DFT results

Task: estimate the TASK result for orthorhombic MnFe₄Ni₃ [Pmm2].
Answer: density of states N(E) averaged over approximately EF ± 0.2 eV 0.752 states/eV per atom, spin polarization near the Fermi level -66.06 % and highest spin magnetic moment among all atomic sites 3.487 μB

Q: What does r2SCAN+D3(BJ) give for orthorhombic Mo₂TaSnS₈ [Amm2]?
A: The density of states N(E) averaged over approximately EF ± 0.4 eV is 0.367 states/eV per atom.

Task: estimate the HISS result for Mg5Zn [Amm2] (+3% biaxial strain in the (100) plane).
Answer: cell volume per atom 22.3 Å³/atom

Task: estimate the DFT-LDA result for BaMgS2 [Pmmn].
Answer: cell volume per atom 24.2 Å³/atom